Calculated properties

According to r²SCAN, Sc3In2Al in P4/mmm has a log moment slope with log volume of 0.58 and a hydrostatic bulk modulus of 73.5 GPa. According to r²SCAN, rhombohedral Bi3Mn2 in R-3c has a log moment slope with log volume of 0.59 and a hydrostatic bulk modulus of 48.4 GPa. According to r²SCAN, Co3Al4 in R-3m has a log moment slope with log volume of 1.69 and a hydrostatic bulk modulus of 147 GPa. At the r²SCAN level, tetragonal Ge2ScY2 in P4/mbm shows a log moment slope with log volume of 0.70 and a hydrostatic bulk modulus of 82.5 GPa. According to r²SCAN, orthorhombic Ga5Ru6Sc in Immm has a log moment slope with log volume of 4.00 and a hydrostatic bulk modulus of 206 GPa. At the r²SCAN level, tetragonal RhTi2V in P4/mmm shows a log moment slope with log volume of 2.96 and a hydrostatic bulk modulus of 157 GPa. According to r²SCAN, orthorhombic B2FeTi2 in Cmmm has a log moment slope with log volume of 5.68 and a hydrostatic bulk modulus of 184 GPa. According to r²SCAN, FeCoNi3 in Cmcm has a log moment slope with log volume of 0.41 and a hydrostatic bulk modulus of 214 GPa. At the r²SCAN level, BaSrCa2Cu in P4/mmm shows a log moment slope with log volume of 0.14 and a hydrostatic bulk modulus of 18.4 GPa. According to r²SCAN, Zr5TiZn4 in P4/mmm has a log moment slope with log volume of 0.81 and a hydrostatic bulk modulus of 108 GPa. According to r2SCAN+U, triclinic O12Sb4V in P1 has a log moment slope with log volume of 0.38 and a hydrostatic bulk modulus of 120 GPa. At the r²SCAN level, monoclinic PdSc2Sn2 in C2/m shows a log moment slope with log volume of 0.01 and a hydrostatic bulk modulus of 88.5 GPa. At the r²SCAN level, orthorhombic Al3FeHfRh2Zr2 in Amm2 shows a log moment slope with log volume of 2.36 and a hydrostatic bulk modulus of 145 GPa. At the r²SCAN level, tetragonal MnNb5 in P4/mmm shows a log moment slope with log volume of 2.76 and a hydrostatic bulk modulus of 143 GPa. At the r²SCAN level, trigonal Ba3O9ScZr2 in P-3m1 shows a log moment slope with log volume of 0.39 and a hydrostatic bulk modulus of 148 GPa. According to r²SCAN, cubic Ag2F7Zn2 in Fd-3m has a log moment slope with log volume of 0.06 and a hydrostatic bulk modulus of 101 GPa. At the r²SCAN level, rhombohedral C3Er2Fe17 in R-3m (remark: 4f moments left out) shows a log moment slope with log volume of 0.72 and a hydrostatic bulk modulus of 155 GPa. According to r2SCAN+U, tetragonal HfNiO6Pt in P4_2nm has a log moment slope with log volume of 2.66 and a hydrostatic bulk modulus of 166 GPa. According to r²SCAN, monoclinic CFe2Ge2LaSc in Cm has a log moment slope with log volume of 1.30 and a hydrostatic bulk modulus of 94.6 GPa. According to r²SCAN, YFe8Al4 in I4/mmm has a log moment slope with log volume of 0.92 and a hydrostatic bulk modulus of 121 GPa. At the r²SCAN level, monoclinic Ga3Y5 in C2/m shows a log moment slope with log volume of 4.30 and a hydrostatic bulk modulus of 57.4 GPa. At the r²SCAN level, mu-Fe7Ta6 shows a log moment slope with log volume of 1.51 and a hydrostatic bulk modulus of 193 GPa. According to r²SCAN, monoclinic S2SbV in C2/c has a log moment slope with log volume of 0.57 and a hydrostatic bulk modulus of 67.5 GPa. According to r²SCAN, hexagonal Co4CuLa in P-6m2 has a log moment slope with log volume of 0.75 and a hydrostatic bulk modulus of 127 GPa. At the r²SCAN level, orthorhombic PtTiV2 in Ama2 shows a log moment slope with log volume of 14.9 and a hydrostatic bulk modulus of 190 GPa. According to r²SCAN, tetragonal CoIr2Rh in I-4m2 has a log moment slope with log volume of 1.00 and a hydrostatic bulk modulus of 296 GPa. According to r²SCAN, Co4Si in I4/m has a log moment slope with log volume of 0.74 and a hydrostatic bulk modulus of 179 GPa. At the r²SCAN level, tetragonal In4La15Sn in P4/mmm shows a log moment slope with log volume of 14.8 and a hydrostatic bulk modulus of 37.0 GPa. According to r²SCAN, Dy2Ni3B6 in Cmmm (remark: 4f moments left out) has a log moment slope with log volume of 4.62 and a hydrostatic bulk modulus of 198 GPa. At the r2SCAN+U level, triclinic O24P6TeV5 in P1 shows a log moment slope with log volume of 0.19 and a hydrostatic bulk modulus of 116 GPa. At the r²SCAN level, Sc6Co2Cu in Immm shows a log moment slope with log volume of 5.83 and a hydrostatic bulk modulus of 74.3 GPa. At the r²SCAN level, tetragonal CoIr9V2 in P4/mmm shows a log moment slope with log volume of 1.26 and a hydrostatic bulk modulus of 332 GPa.